At the DFT (r2SCAN) level, BiMoSbO₆ [Pca2₁] shows a mass density of 6.89 g/cc, an energy relative to competing phases of 10 meV/atom and a cohesion energy of 4.78 eV per atom.